DFT results

According to transition-state theory on r2SCAN+rVV10, H2O adsorbed on a full inhibitor layer of (diethylamino)trimethylsilane (bound by SiMe3(NEt2) → SiC7H18N* + ½ H2; 2.0 per nm²) on clean W(110) (1.48 nm² surface unit cell, gas-phase pressure of 10 Pa) (remark: this method missed its lab check on layers' densities and losses) has a log10 of the equilibrium fractional coverage by the intact molecule, ignoring reactions (250 °C) of -8.7. At the transition-state theory on r2SCAN+rVV10 level, Mo(CO)6 adsorbed on a full inhibitor layer of pyridine (bound by pyridine → C5H4N* + ½ H2; 4.5 per nm²), less one molecule per cell, on bare TiN(100) (1.78 nm² cell, gas at 10 Pa) (remark: not checked against measurements; its electronic state is in doubt; with estimated vibrations) shows a log10 of the equilibrium fractional coverage by the intact molecule, ignoring reactions (250 °C) of -8.4. At the transition-state theory on rev-vdW-DF2//r2SCAN+rVV10 level, tetrakis(dimethylamido)hafnium adsorbed on a full inhibitor layer of (dimethylamino)trimethylsilane (bound by SiMe3(NMe2) + H* → SiC3H9* + C2H7N; 3.1 per nm²), less one molecule per cell, on surface-hydroxylated (-111)-oriented monoclinic HfO2 carrying 2.3 terminally bound and 2.3 bridged OH per nm² (1.31 nm² surface unit cell, gas-phase pressure of 10 Pa) (remark: not checked against measurements; the reference layer relaxed to a lower form; with estimated vibrations) shows a log10 of the equilibrium fractional coverage by the intact molecule, ignoring reactions (250 °C) of -10.6. According to transition-state theory on optB88-vdW//r2SCAN+rVV10, H2O adsorbed on a full inhibitor layer of butyltrihydroxysilane (bound by Si(nBu)(OH)3 + H* → SiC4H11O2* + H2O; 2.8 per nm²) on a-SiO2 (4.1 OH/nm²) (1.45 nm² surface unit cell, gas-phase pressure of 10 Pa) (remark: r2SCAN+rVV10 missed its lab check on layers' densities and losses; one patch of a glass that a learned potential made; the slab has a lower form) has a log10 of the equilibrium fractional coverage by the intact molecule, ignoring reactions (250 °C) of -3.8.